Computed values

Pm-3m LaZn(110)/F-43m SiC(110) interface | r2SCAN+rVV10 | shortest distance across 2.12 Å | interface dipole -1.96 eV
Pm-3m RbCaF3(100)/P212121 BaGeO3(001) interface | r2SCAN+rVV10 with HSE06 band edges | valence offset (film less substrate) -1.86 eV | conduction offset (film less substrate) 1.35 eV
I4mm BaSrTi2O6(110) [perovskite (100)]/R-3m NaTmS2(10-14) interface | r2SCAN+rVV10 | work of separation 1.75 J/m² | shortest distance across 2.36 Å | interface dipole -0.307 eV
vertical WSSe/HfSe2 heterostructure of monolayers | HSE06 with r2SCAN's spin-orbit shift | calculated lower sheet's gap 1.13 eV | calculated upper sheet's gap 1.90 eV
P6422 TaSi2(0001)/I4/mcm Cr5B3(101) interface | r2SCAN+rVV10 | work of separation 4.85 J/m² | shortest distance across 2.08 Å | contact potential -0.207 eV
P-3m1 CaMg2Sb2(0001)/I-42d CuGaSe2(110) interface | r2SCAN+rVV10 with HSE06 band edges | valence offset (film less substrate) 0.449 eV | conduction offset (film less substrate) 0.259 eV
Cu13Ag7 (space group P1) | DFT (r2SCAN) | density 9.66 g/cm³ | energy above competing phases 109 meV/atom | cohesive energy 3.43 eV/atom | states at Fermi level 0.29 per eV per atom
Pnma Sr3SiO(001)/Fd-3m Ge(110) interface, coincidence cell 2 | r2SCAN+rVV10 with HSE06 band edges | valence offset (film less substrate) 0.0840 eV | conduction offset (film less substrate) 0.0962 eV
Pnma Sb2Se3(100)/P42/mnm SnO2(100) interface | r2SCAN+rVV10 | work of separation 0.334 J/m² | shortest distance across 2.27 Å | interface dipole -1.04 eV
Fm-3m Al(111)/Pmn21 Cu3PSe4(010) interface | r2SCAN+rVV10 | shortest distance across 2.38 Å | interface dipole -0.678 eV
CuBe2GaS4 (space group No. 121) | DFT (r2SCAN) | electronic permittivity by r2SCAN 5.99
Cmc21 Rb2Se3(010)/Cmc21 Bi2SiO5(100) interface | r2SCAN+rVV10 with HSE06 band edges | valence offset (film less substrate) 1.58 eV | conduction offset (film less substrate) -0.611 eV
Fm-3m Au(111)/Fd-3m LaNi2(111) interface | r2SCAN+rVV10 | shortest distance across 2.65 Å | contact potential 1.82 eV
P63/mmc InSe(0001) on P63/mmc MoTe2(0001), fit 2 | r2SCAN+rVV10 | work of separation 0.246 J/m² | shortest distance across 3.68 Å | interface dipole 0.0760 eV
R32 Ni3Se2(01-12)/P212121 BaSiO3(001) interface | r2SCAN+rVV10 (remark: this method failed a lab check: work of separation) | work of separation 0.344 J/m²
P-4m2 Si3Ge(112) [diamond structure (110)]/Pnma LaRhO3(100) interface | r2SCAN+rVV10 with HSE06 band edges | valence offset (film less substrate) 1.20 eV | conduction offset (film less substrate) -0.123 eV
Pn-3m SiC2N4(110)/I-42d CuAlSe2(110) interface | r2SCAN+rVV10 | work of separation 0.580 J/m² | shortest distance across 1.79 Å | interface dipole -0.453 eV
F-43m ScPtSb(110)/F-43m CdTe(110) interface | r2SCAN+rVV10 with HSE06 band edges | valence offset (film less substrate) 1.45 eV | conduction offset (film less substrate) 0.937 eV
R-3m RbTmS2(10-14)/Cmm2 V2MoO8(010) interface | r2SCAN+rVV10 | work of separation 1.04 J/m² | shortest distance across 2.31 Å | interface dipole -1.88 eV
P63/mmc Re(10-10)/Fm-3m TiN(100) interface | r2SCAN+rVV10 | work of separation 2.60 J/m² | shortest distance across 2.07 Å | contact potential 2.06 eV
Fm-3m Al(100)/P4/mmm Sr2Nb5O9(001) interface | r2SCAN+rVV10 | work of separation 1.17 J/m² | shortest distance across 1.98 Å | contact potential 1.40 eV
I4/mmm TiH2(101) on Fdd2 Ag2O3(010) | r2SCAN+rVV10 with HSE06 band edges (remark: this method failed a lab check: a barrier's change between two metals on one substrate) | electron barrier 0.436 eV | hole barrier 1.26 eV
glaserite-type K3Na(SeO4)2 | r2SCAN+rVV10 | formation energy -1.59 eV/atom
Pnma GdScO3(001) on Fm-3m NaCl(110), fit 3 | r2SCAN+rVV10 | work of separation 1.01 J/m² | shortest distance across 2.34 Å | interface dipole 0.701 eV